DFT results

Crystal, Space group, Method, Remark, top zone-centre optical mode [cm-1]
RhCo3, No. 221, PET-OMat-S (machine-learned potential), without LO-TO splitting, 220
Ir2Co2NiAl5, No. 10, PBEsol, without LO-TO splitting, 415
Ba4Bi2S, No. 12, PET-OMat-S+D3(BJ) (machine-learned potential), without LO-TO splitting, 184
LaYAgZn, No. 216, MACE-MPA-0 (machine-learned potential), without LO-TO splitting, 110
RuInI6, No. 5, MACE-MPA-0+D3(BJ) (machine-learned potential), without LO-TO splitting, 175
Ga2V2O7, No. 12, PET-OMat-S (machine-learned potential), without LO-TO splitting, 851
La5IrGa2, No. 55, PBEsol, without LO-TO splitting, 141
CsHSe, No. 160, PBEsol, without LO-TO splitting, 2286
Mn2ZnC, R3m, MACE-MPA-0 (machine-learned potential), without LO-TO splitting, 521
Au5Cu4Ga2, No. 12, PBEsol, without LO-TO splitting, 188
RbAu2AsS4, No. 23, PET-OMAD-S+D3(BJ) (machine-learned potential), doubtful: it relaxed to a cell whose proportions differ from the given one's by over 8%; without LO-TO splitting, 377
Ba2Au, No. 227, SevenNet-0 (machine-learned potential), without LO-TO splitting, 92
SrTe3, No. 113, r2SCAN, without LO-TO splitting, 167
Ir2CuZn, No. 99, PBEsol, without LO-TO splitting, 229
Ti3GaO, No. 63, PBEsol, without LO-TO splitting, 527
Cs2Pt3Te4, No. 69, PBEsol, without LO-TO splitting, 193